Computed values

- θ-CuAl2 with Ti substituted on Al sites at the (101)[010] symmetric tilt grain boundary, solute on the Al site 2.4 Å away from the interface plane, boundary area of 0.92 nm² per solute atom: r2SCAN (remark: not checked against measurements; a lower structure of the clean boundary exists) bulk-to-segregation-site energy difference for the solute, substitutional in bulk CuAl2 as reference (negative = exothermic segregation) -0.09 eV